Q: What does r2SCAN+rVV10//rev-vdW-DF2 give for the reaction SiH2OH* → SiHOH* + H* on Si-terminated Mo5Si3(110) (remark: the same calculation in rev-vdW-DF2 missed its lab check)?
A: The forward activation barrier from the adsorbed reactant is 0.58 eV.

Task: estimate the r2SCAN + a Boltzmann size-effect model result for hexagonal tantalum disilicide (single-crystalline, (11-20) top surface, in-plane current with I ⟂ [0001], specularity parameter p = 0 at all surfaces) (remark: not checked against measurements; its bulk resistivity comes from a calculation that missed its lab check).
Answer: resistivity at 295 K for a film thickness of 5 nm 61.8 micro-ohm cm, resistivity at 295 K for a film thickness of 10 nm 48.8 micro-ohm cm and resistivity at 295 K for a film thickness of 20 nm 42.6 micro-ohm cm

Q: What does a mean-field microkinetic model on r2SCAN+rVV10//rev-vdW-DF2 (worse than guessing on published processes) give for the Ni(iPr-DAD)2/purge/Si2Cl6/purge/H2/purge cycle for thermal ALD of NiSi on Ni/Si-terminated NiSi(111) (doses: 10 Pa for 2 s then 100 Pa for 10 s then 100 Pa for 10 s, with 5 s purges, iPr-dad: 1,4-diisopropyl-1,4-diazabutadiene) (remark: this model missed its lab check; growth from the precursor alone may be false; the model has no sink for the precursor's carbon, so any that stays limits growth; no growth of NiSi, with solid C favoured; that may be false, as this functional puts deposition too far uphill; not yet steady)?
A: The net areal density of Ni atoms added per cycle at 300 °C is 0.00 atoms/nm² and the net areal density of Si atoms added per cycle at 300 °C is 0.00 atoms/nm².

Q: What does HSE give for Va_O-Va_O in o-hafnium oxide [Pca21] (lowest-energy configuration for each charge state) (remark: the pair may not be bound; a doubtful electronic state; its two charges lie on unlike sites or axes; not checked against measurements)?
A: The defect level E(+4/+2) − Ev, hydrostatic strain with ΔV/V₀ = -1.5% is 3.686 eV, the defect level E(+4/+2) − Ev, hydrostatic strain with ΔV/V₀ = +1.5% is 3.702 eV, the thermodynamic transition level ε(+4/+2) relative to the valence band maximum under +2% biaxial strain in the (001) plane is 3.656 eV, the ε(+4/+2) − E_VBM under [100] uniaxial stress at -1% strain is 3.707 eV and the ε(+4/+2) − E_VBM under [100] uniaxial stress at +1% strain is 3.680 eV.

Task: estimate the scalar-relativistic r2SCAN result for a two-atom system of uncharged In and Sb in free space (interaction energy as a fraction of the bare internuclear repulsion, lowest state identified) (remark: not checked against measurements).
Answer: Coulomb screening function at an internuclear distance of 0.35 Å 0.0902, Coulomb screening function at an internuclear distance of 0.4 Å 0.0718, Coulomb screening function at an internuclear distance of 0.45 Å 0.0587, Coulomb screening function at an internuclear distance of 0.5 Å 0.0485, Coulomb screening function at an internuclear distance of 0.6 Å 0.0331 and Coulomb screening function at an internuclear distance of 0.7 Å 0.0224

Q: What does GGA-PBEsol give for N on O's site in a stack of amorphous Al2O3 between Mo(110) electrodes (interface #1, 1.1 Å from the electrode's outermost atomic layer, first shell of 1 Al and 3 Mo, 8.9×10¹³/cm²) (remark: one site in one model; not checked against measurements)?
A: The formation energy with EF at the electrode Fermi level, relative to N2 and O2 molecules is 2.29 eV.

Q: What does r2SCAN+rVV10 give for the reaction Si-N + H2 → Si-H + H-N of one molecule with one Si-N bond in amorphous Si44N62H26 (a model of SiN:H at 20 at.% H concentration) (reactant complex, one representative bond of original length 1.71 Å between the attacked Si (bound to 4 N) and the leaving N (bound to 3 Si, at 117° and 126° to the bond)) (remark: the glass is a bond-switching model)?
A: The Bader charge on the attacked Si atom is 3.10 e, the partial charge (Bader) on the leaving N is -2.33 e, the q_Bader(attacking H of the molecule) is -0.04 e and the Bader charge q(H) of the transferred atom is 0.01 e.

Q: What does scalar-relativistic MP2 give for a two-atom system of uncharged Cd and Re in free space (lowest electronic state found, relative to the separated-atom limit) (remark: not checked against measurements; lacks spin-orbit coupling, which matters here)?
A: The two-body interaction energy at 1.8 Å separation is 11.60 eV, the two-body interaction energy at 2 Å separation is 5.383 eV, the two-body interaction energy at 2.2 Å separation is 2.502 eV, the two-body interaction energy at 2.6 Å separation is 0.523 eV and the two-body interaction energy at 2.8 Å separation is 0.109 eV.

Task: estimate the rev-vdW-DF2//r2SCAN+rVV10 result for the reaction Si3H8(g) + H* → Si2H5* + SiH4(g) (exchange with a surface group; the molecule's Si atom gives one of its own H atoms to the leaving group, and takes the surface's) at a surface Si atom that is rebonded to a step on H-covered Si(001)-2×1 with rebonded SB steps (4.73 nm² cell) (remark: not checked against measurements).
Answer: adsorption energy prior to reaction, negative for binding -0.46 eV, reaction energy after desorption of the gaseous product, relative to the separated reactants -0.43 eV, energy of the adsorbed products relative to the separated reactants, before desorption -0.68 eV and desorption energy of the volatile product 0.25 eV

Task: estimate the ωB97M-V/SMD//B3LYP-D4 with no outer waters result for the water-solvated [VF3(H2O)3] complex (triplet state, octahedral geometry).
Answer: net atomic charge of vanadium from intrinsic atomic orbitals 1.53 e, IAO atomic charge averaged over the F ligands -0.66 e, average intrinsic atomic orbital (IAO) charge per coordinated water molecule 0.15 e, IAO charge on the most positive H 0.436 e and V atomic spin density 1.93

Q: What does harmonic transition-state theory on r2SCAN+rVV10//rev-vdW-DF2 give for the surface reaction cyclo[CCHCHCHCH](ads) → CHCHCHCHC(ads) on PtSi(011) with Si termination (b < a < c setting) (remark: the same calculation in rev-vdW-DF2 missed its lab check on barriers)?
A: The log10 kf(200 °C) in s⁻¹ is -9.0, the log10 kf(300 °C) in s⁻¹ is -5.1 and the log10 kf(400 °C) in s⁻¹ is -2.2.

Task: estimate the HSE06 ΔSCF on r2SCAN+rVV10 geometries result for an S atom (bonded to H and C, and to Si of the surface) of intact adsorbed MeSH on dried amorphous SiO2, with strained, exposed Si and 1.4 free OH per nm² (coverage 0.69 per nm²) (remark: not checked against measurements; one small patch, and a learned potential made the glass; the surface is metastable, as it has a lower form).
Answer: core-level S 2p3/2 binding-energy shift (relative to S bonded to H and C in gaseous MeSH) 1.77 eV

Q: What does a mean-field microkinetic model on optB88-vdW//rev-vdW-DF2 (worse than guessing on published processes) give for thermal ALD of MoSi2 on Si-terminated tetragonal MoSi2(112) from MoO2Cl2, then Si3H8 (doses: 10 Pa for 2 s then 100 Pa for 10 s, with 5 s purges) (remark: this model missed its lab check; some by-products' volatility is assumed; saturation is unsure, as dense layers rebuild the surface; no growth of MoSi2, with solid SiO2 favoured; that may be false, as this functional puts deposition too far uphill)?
A: The net areal density of Mo atoms added per cycle at 300 °C is 0.00 atoms/nm², the net areal density of Si atoms added per cycle at 300 °C is 0.00 atoms/nm², the net areal density of Mo atoms added per cycle at 400 °C is 0.00 atoms/nm² and the net areal density of Si atoms added per cycle at 400 °C is 0.00 atoms/nm².

Q: What does rev-vdW-DF2//r2SCAN+rVV10 give for the etch step *RhF2 + *F → RhF3(g) (the Rh is an adatom, and takes F from the terrace) on Rh(111) with 1.0 F/nm² on the terrace (surface area of 0.99 nm² per cell) (remark: not checked against measurements; its electronic state is in doubt; r2SCAN+rVV10's magnetism here may be an artefact)?
A: The surface reaction energy before product desorption is 0.48 eV and the ΔE_rxn with the product adsorbed in its lowest-energy form found is 0.05 eV.

Task: estimate the r²SCAN result for defect complex of an oxygen vacancy and an added fluorine atom near the a-Al2O3/a-In3GaZn2O8 heterointerface (in the amorphous In3GaZn2O8, 1.3 Å away from interface 1) (remark: one site in one model; a nearby site is lower; a lower state of another sort isn't counted; a lower structure may be missing; not checked against measurements).
Answer: binding energy (positive if bound) relative to interstitial F 5.9 Å into the amorphous In3GaZn2O8, Fermi level at the VBM of amorphous In3GaZn2O8 1.30 eV, binding energy relative to interstitial F 5.9 Å into amorphous In3GaZn2O8, bound positive, midgap Fermi level of amorphous In3GaZn2O8 1.30 eV and Eb(F) referenced to F interstitial 5.9 Å inside a-In3GaZn2O8, bound > 0, EF = EC of a-In3GaZn2O8 1.30 eV

Q: What does scalar-relativistic MP2 give for a two-atom system of uncharged Co and Rb in free space (lowest electronic state found, unrestricted calculation) (remark: unlike r2SCAN's)?
A: The net number of unpaired electrons at 0.5 Å is 0.00 and the net number of unpaired electrons at 1.8 Å is 0.00.

Task: estimate the r2SCAN-D4//ωB97X-D3(BJ) result for the gas-phase dissociative electron attachment e⁻ + YMe2 → YMe + CH3⁻ (remark: not checked against measurements).
Answer: minimum energy thermochemically required for the reaction at 0 K 2.76 eV

Task: estimate the GGA-PBEsol result for randomly placed interstitial N atoms in nickel monoaluminide [Pm-3m] (11.8 for every 100 atomic sites of the perfect crystal).
Answer: typical N–N NN distance 3.08 angstrom, typical shortest N–Al distance for each N atom 1.91 angstrom, typical shortest N–Ni distance for each N atom 1.90 angstrom, typical Al–Al NN distance 2.77 angstrom, typical shortest Al–Ni distance for each Al atom 2.38 angstrom and typical Ni–Ni NN distance 2.57 angstrom

Q: What does HSE06 on r2SCAN geometries give for an In atom (neighbours O at 2.08, 2.13, 2.13, 2.20 and 2.21 Å; nearest metal Zn at 3.03 Å; 3.76 Å from the defect) at interstitial H (charge 0; as H on metal; nearest metals Zn at 1.7 Å, Zn at 1.7 Å, Zn at 3.3 Å, Ga at 3.4 Å and In at 3.5 Å) in amorphous In-Ga-Zn oxide (In:Ga:Zn = 1:1:4) (remark: a learned potential made the glass; the structure isn't a minimum in HSE06; this method's Ga and In couplings were 30 to 70% too small in two measured radicals; the isotropic part lacks core polarization; this form is never the stable one in HSE06)?
A: The ¹¹⁵In Fermi contact hyperfine coupling is -61.0 MHz, the smallest-magnitude principal value of the ¹¹⁵In hyperfine tensor is -60.1 MHz, the middle eigenvalue of the In-115 hyperfine matrix (ordered by magnitude) is -60.5 MHz and the ¹¹⁵In HFCC (largest-magnitude principal component) is -62.3 MHz.

Q: What does r²SCAN give for S on O's site in wurtzite ZnO [P63mc] (neutral)?
A: The minimum principal value of the onsite force-constant tensor Φii of the sulfur atom is 13.3 eV/Å², the intermediate principal on-site spring constant k_mid of sulfur is 13.7 eV/Å² and the largest eigenvalue of the on-site force-constant matrix of S is 13.7 eV/Å².

Task: estimate the CCSD(T)//PBE0-D3(BJ) result for the gas-phase reaction Al(dmap)(CH3)2 → Al(CH3N(CH3)CHCH(CH3)O)(CH3) + CH4 (dmap: 1-dimethylamino-2-propoxide) (remark: not checked against measurements).
Answer: reaction enthalpy at 298 K 163.5 kJ mol⁻¹

Q: What does transition-state theory on rev-vdW-DF2//r2SCAN+rVV10 give for the reaction HfCp(NMe2)3 → C11H22HfN3* + H* (by C-H scission; HfCp(NMe2)3 = (cyclopentadienyl)tris(dimethylamido)hafnium) at a full inhibitor layer of ethanethiol (bound by EtSH → C2H5S* + ½ H2; 6.1 per nm²) on bare tungsten(110) (1.48 nm² supercell, gas pressure 10 Pa) (remark: not checked against measurements; a product has no bond to the surface, and might desorb; an unconfirmed saddle; with estimated vibrations)?
A: The base-10 logarithm of the reverse rate coefficient in s⁻¹ at 250 °C is -4.8.

Task: estimate the r²SCAN result for O-site vacancy in 5:1 Ga:Zn amorphous oxide (cation atomic ratio) (site average) (remark: a learned potential made the glass; probably too shallow; leaves out levels buried in the valence band, so may be too shallow).
Answer: ε_def − E_CBM (occupied Kohn-Sham level), q = 0 -1.65 eV

Q: What does r2SCAN+rVV10 on rescaled rev-vdW-DF2 geometries give for Cu in place of one Ta atom 0.9 Å below the N-terminated ε-TaN(10-11) surface (remark: the same calculation in rev-vdW-DF2 missed its lab check on pure metals)?
A: The energy to replace one tantalum atom with copper using the elemental solids as reservoirs is 2.53 eV and the segregation energy relative to the equivalent site 3.3 Å below the surface (negative if this site is favored) is -1.39 eV.

Task: estimate the ωB97M-V//ωB97X-D3(BJ) result for HfF(NH2)⁺ formation from gas-phase HfF2(NH2) (e⁻ + HfF2(NH2) → HfF(NH2)⁺ + F + 2e⁻) (remark: not checked against measurements).
Answer: minimum energy thermochemically required for the reaction at 0 K 13.64 eV

Task: estimate the ωB97M-V/SMD//B3LYP-D4 with 12 explicit outer waters result for aqueous [AlCl2(OH)(H2O)3] (octahedral, singlet).
Answer: summed IAO partial charge of the outer waters 0.13 e

Task: estimate the r2SCAN-D4//PBE0-D3(BJ) result for the gas-phase reaction Nb(NtBu)(OH)3 → Nb(NtBu)(OH)2 + OH (remark: not checked against measurements).
Answer: bond strength as the dissociation enthalpy at T = 298 K 489.7 kJ mol⁻¹

Q: What does r²SCAN give for an O atom (bonded to 3 In; 3.15 Å from the defect) at an O vacancy (charge 0; the missing O was bonded to 3 In and 1 Zn; nearest metals Zn at 1.7 Å, In at 1.8 Å, In at 2.2 Å, In at 2.6 Å and Zn at 3.5 Å) in amorphous oxide with a metal composition of In:Ga:Zn = 2:1:1 (remark: not checked against measurements; a learned potential made the glass; with the core hole its sign may differ)?
A: The O 1s BE shift (initial state only) vs. mean O BE of the defect-free film is -0.38 eV and the O 1s binding energy shift in the initial-state approximation, relative to the same atom without the defect is 0.04 eV.

Task: estimate the r2SCAN+rVV10 result for P42/nmc tetragonal Hf0.5Zr0.5O2, Sr on 9.38% of cation sites, compensating O vacancies on 4.69% of O sites (cell and ions relaxed to zero stress, single Zr15Hf14Sr3O61 SQS cell) (remark: this method missed its lab check; the tetragonal cell is distorted, and is tetragonal only on average; nearer to cubic than to tetragonal).
Answer: total energy difference with respect to the polar Pca2_1 polymorph -46.3 meV per formula unit

Task: estimate the B3LYP-D4/C-PCM result for the second intermediate in the aqueous cleavage of the Al-O bond of [Al(OH)3-OSi(OH)3]⁻ (a cluster model of a silicate of Al) by H3PO4 (3 further explicit waters, etchant at 1 mol/L, a path on which the metal first binds the new group; at this point: with the bond whole and a new group other than water on the metal).
Answer: interatomic distance r(Al-O) for the bond to the departing group 2.043 angstrom

Task: estimate the RPBE ΔSCF on r2SCAN+rVV10 geometries result for an O atom (bonded to C, and to 2 Mo of the surface) of intact adsorbed CO on clean (110) surface of molybdenum (adsorbate coverage of 0.89 per nm²).
Answer: Fermi-referenced O 1s XPS binding energy calibrated to a single measured peak 531.65 eV

Q: What does binary-encounter-Bethe (BEB) theory on Hartree-Fock orbitals with an ωB97M-V threshold give for gaseous Ta(NH2)2 (name: diamidotantalum) (remark: not checked against measurements; Hartree-Fock's electronic state may differ from DFT's)?
A: The total electron-impact ionization cross section Q_ion(8 eV) is 0.374 Å², the total electron-impact ionization cross section Q_ion(10 eV) is 1.30 Å², the total electron-impact ionization cross section Q_ion(12 eV) is 2.26 Å², the total electron-impact ionization cross section Q_ion(15 eV) is 3.77 Å², the total electron-impact ionization cross section Q_ion(20 eV) is 6.01 Å² and the total electron-impact ionization cross section Q_ion(30 eV) is 8.82 Å².